Crystal  Case  Functional  Remark  Result
amorphous phosphosilicate with a 1:8 phosphorus-to-silicon atom ratio (represented by Si32P4O74)  reaction P-O + HCl → P-Cl + H-O of one molecule with one P-O bond, P–O scission at a site chosen as representative, 1.57 Å bond, target P bound to 4 O, leaving-group O shared by 1 P and 1 Si with a bridging angle of 122°  r2SCAN+rVV10  the glass is a bond-switching model  zero-point vibrational energy correction for the pre-reactive complex with respect to the separated molecule and glass 0.05 eV; zero-point energy correction to the transition-state energy relative to the free gas and the empty glass 0.10 eV
amorphous MgAl2O4  reaction Al-O + H2O → Al-OH + H-O of one molecule with one Al-O bond, at one 1.78 Å bond picked as typical, with the attacked Al bonded to 4 O, and the leaving O to 3 Al at angles of 112° and 117° to the bond  r2SCAN+rVV10  a learned potential made the glass; other bonds change too  zero-point vibrational energy correction for the pre-reactive complex with respect to the separated molecule and glass 0.12 eV
hydrogenated amorphous silicon carbon nitride (SiCN:H) with 39 at.% H (model composition Si36N22C28H54)  reaction Si-N + H2S → Si-SH + H-N of one molecule with one Si-N bond, for one 1.71 Å bond chosen for a low-energy transition state, attacked Si bonded to 4 N, leaving N bonded to 1 H and 2 Si at 112° and 127° to that bond  r2SCAN+rVV10  the glass is a bond-switching model  zero-point vibrational energy correction for the pre-reactive complex with respect to the separated molecule and glass 0.06 eV
SiBCN (amorphous, 8 at% H, model formula Si28B24N54C8H10)  reaction B-N + H2O → B-OH + H-N of one molecule with one B-N bond, at a 1.51 Å bond chosen as representative, where the B under attack is bound to 2 N and 1 C and the departing N to 1 B and 2 Si, that N having back bonds at 124° and 140° to the bond  r2SCAN+rVV10  the glass is a bond-switching model; this glass's gap and easiest reactions may be those of defects  zero-point vibrational energy correction for the pre-reactive complex with respect to the separated molecule and glass 0.11 eV; zero-point energy correction to the transition-state energy relative to the free gas and the empty glass 0.00 eV; zero-point energy correction to the reaction energy (relative to the free gas and the empty glass) 0.14 eV
GeO2 with an amorphous structure  reaction Ge-O + H2O → Ge-OH + H-O of one molecule with one Ge-O bond, attack at the Ge of one GeO4 unit, 1.75 Å bond taken as typical, leaving O shared by 2 Ge with a bridging angle of 122°  r2SCAN+rVV10  a learned potential made the glass; other bonds change too  zero-point vibrational energy correction for the pre-reactive complex with respect to the separated molecule and glass 0.15 eV
hydrogenated amorphous silicon-carbon alloy (a-SiC:H) with 42 at.% H (model composition Si40C44H60)  reaction Si-Si + NH3 → Si-NH2 + H-Si of one molecule with one Si-Si bond, one typical site, d(Si–Si) = 2.31 Å, attacked Si coordination 1 H + 2 C + 1 Si, leaving Si coordination 2 C + 2 Si, angles to the bond at the leaving atom 103°, 113°, 114°  r2SCAN+rVV10  the glass is a bond-switching model  zero-point vibrational energy correction for the pre-reactive complex with respect to the separated molecule and glass 0.07 eV; zero-point energy correction to the reaction energy (relative to the free gas and the empty glass) 0.02 eV
hydrogenated amorphous silicon nitride (SiN:H) with 20% H (modelled as Si44N62H26)  reaction Si-H + H2O → Si-OH + H2 of one molecule with one Si-H bond, at one 1.49 Å bond picked for a low transition state, with the attacked Si bonded to 1 H and 3 N, and the leaving H to 1 Si  r2SCAN+rVV10  the glass is a bond-switching model  zero-point vibrational energy correction for the pre-reactive complex with respect to the separated molecule and glass 0.12 eV; zero-point energy correction to the transition-state energy relative to the free gas and the empty glass -0.02 eV; ΔZPE of reaction (free gas + empty glass → reacted glass + gas-phase by-product) -0.14 eV
amorphous MgSiO3  reaction Mg-O + HF → Mg-F + H-O of one molecule with one Mg-O bond, at one 3.05 Å bond picked as typical, with the attacked Mg bonded to 5 O, and the leaving O to 2 Si at angles of 77° and 149° to the bond  r2SCAN+rVV10  a learned potential made the glass; other bonds change too; counted from a lower form of the glass  zero-point vibrational energy correction for the pre-reactive complex with respect to the separated molecule and glass 0.07 eV
Si27C18O45H54 supercell representing low-k OSG (SiCOH) with 2 terminal methyls per 3 Si  reaction Si-CH3 + HCl → Si-Cl + CH4 of one molecule with one Si-CH3 bond, single typical site: bond length 1.85 Å, Si under attack with 3 O and 1 C neighbors, departing C with 3 H and 1 Si neighbors and angles to the bond of 108°, 112° and 113°  r2SCAN+rVV10  the glass is a bond-switching model  zero-point vibrational energy correction for the pre-reactive complex with respect to the separated molecule and glass 0.06 eV; zero-point energy correction to the transition-state energy relative to the free gas and the empty glass 0.09 eV; ΔZPE of reaction (free gas + empty glass → reacted glass + gas-phase by-product) 0.08 eV
amorphous Si44O66 (SiOₓ, x = 1.5)  reaction Si-Si + HF → Si-F + H-Si of one molecule with one Si-Si bond, single reaction site chosen for low E_TS, 2.42 Å bond, first shell of attacked Si: 2 O and 2 Si, of leaving Si: 2 O and 2 Si, θ at the leaving atom = 101°, 105° and 125° relative to the bond  r2SCAN+rVV10  the glass is a bond-switching model  zero-point vibrational energy correction for the pre-reactive complex with respect to the separated molecule and glass 0.07 eV; zero-point energy correction to the reaction energy (relative to the free gas and the empty glass) 0.06 eV
amorphous SiOCN with 11% H (modelled as Si40O40N18C10H14)  reaction Si-O + HF → Si-F + H-O of one molecule with one Si-O bond, at one 1.63 Å bond picked as typical, with the attacked Si bonded to 2 O, 1 N and 1 C, and the leaving O to 2 Si at an angle of 126° to the bond  r2SCAN+rVV10  the glass is a bond-switching model  zero-point vibrational energy correction for the pre-reactive complex with respect to the separated molecule and glass 0.07 eV
SiO2 with an amorphous structure  reaction Si-O + HBr → Si-Br + H-O of one molecule with one Si-O bond, attack at the Si of one SiO4 unit, 1.62 Å bond taken as typical, leaving O shared by 2 Si with a bridging angle of 128°  r2SCAN+rVV10  a learned potential made the glass  zero-point vibrational energy correction for the pre-reactive complex with respect to the separated molecule and glass 0.06 eV; zero-point energy correction to the reaction energy (relative to the free gas and the empty glass) 0.14 eV
amorphous Si42C10O64 cell representing H-free SiOC with 9 at.% C  reaction Si-C + NH3 → Si-NH2 + H-C of one molecule with one Si-C bond, scission of one typical 1.89 Å bond, first shell of attacked Si: 3 O + 1 C, of departing C: 4 Si, Si–C–Si angles involving this bond 107°, 114° and 117°  r2SCAN+rVV10  the glass is a bond-switching model; other bonds change too  zero-point vibrational energy correction for the pre-reactive complex with respect to the separated molecule and glass 0.19 eV
SiN:H (Si-rich, amorphous, H content 13 at.%, model Si52N56H16)  reaction Si-H + H2O → Si-OH + H2 of one molecule with one Si-H bond, at one 1.49 Å bond picked for a low transition state and for a low product, with the attacked Si bonded to 2 H and 2 N, and the leaving H to 1 Si  r2SCAN+rVV10  the glass is a bond-switching model  zero-point vibrational energy correction for the pre-reactive complex with respect to the separated molecule and glass 0.09 eV; zero-point energy correction to the transition-state energy relative to the free gas and the empty glass -0.07 eV; ΔZPE of reaction (free gas + empty glass → reacted glass + gas-phase by-product) -0.14 eV
amorphous organosilicate dielectric (SiCOH) containing one -CH3 group per silicon atom (simulated as Si22C22O33H66)  reaction Si-O + HCl → Si-Cl + H-O of one molecule with one Si-O bond, at one 1.64 Å bond picked for a low transition state, with the attacked Si bonded to O at 1.61, O at 1.64, O at 1.64 and C at 1.84 Å, and the leaving O to 2 Si at an angle of 127° to the bond  r2SCAN+rVV10  the glass is a bond-switching model  zero-point vibrational energy correction for the pre-reactive complex with respect to the separated molecule and glass 0.05 eV; zero-point energy correction to the reaction energy (relative to the free gas and the empty glass) 0.12 eV
FSG dielectric (SiOF) with [F] = 7 at.% (Si36F8O68)  reaction Si-F + HF → Si-F + HF of one molecule with one Si-F bond, at one 1.58 Å bond picked for a low transition state, with the attacked Si bonded to F at 1.58, O at 1.60, O at 1.61 and O at 1.61 Å, and the leaving F to Si at 1.58 Å, the 2nd of 2 such  r2SCAN+rVV10  the glass is a bond-switching model  zero-point vibrational energy correction for the pre-reactive complex with respect to the separated molecule and glass 0.06 eV; zero-point energy correction to the transition-state energy relative to the free gas and the empty glass 0.00 eV
Si2N2O with an amorphous structure  reaction Si-O + HBr → Si-Br + H-O of one molecule with one Si-O bond, one typical bond, r = 1.64 Å, θ(Si–O–Si) = 126°, nearest neighbors of attacked Si: 1 O and 3 N, of leaving O: 2 Si  r2SCAN+rVV10  a learned potential made the glass  zero-point vibrational energy correction for the pre-reactive complex with respect to the separated molecule and glass 0.06 eV
BPSG with an atomic ratio B:P:Si = 3:2:14 (modeled as Si28B6P4O75)  reaction P=O + NH3 → P(NH2)-OH of one molecule with one P=O bond, one typical 1.45 Å bond, attacked P center with r_P–O = 1.45/1.57/1.57/1.60 Å, O of P=O coordinated by 1 P  r2SCAN+rVV10  the glass is a bond-switching model; other bonds change too  zero-point vibrational energy correction for the pre-reactive complex with respect to the separated molecule and glass 0.18 eV
CH2-bridged OSG (SiCOH) with CH2 at 25% of the bridging sites (modeled as Si32C16O48H32)  reaction Si-C + HF → Si-F + H-C of one molecule with one Si-C bond, single typical site: bond length 1.85 Å, Si under attack with 2 O and 2 C neighbors, departing C with 2 H and 2 Si neighbors and angles to the bond of 105°, 109° and 118°  r2SCAN+rVV10  the glass is a bond-switching model  zero-point vibrational energy correction for the pre-reactive complex with respect to the separated molecule and glass 0.07 eV; zero-point energy correction to the transition-state energy relative to the free gas and the empty glass -0.04 eV; zero-point energy correction to the reaction energy (relative to the free gas and the empty glass) 0.13 eV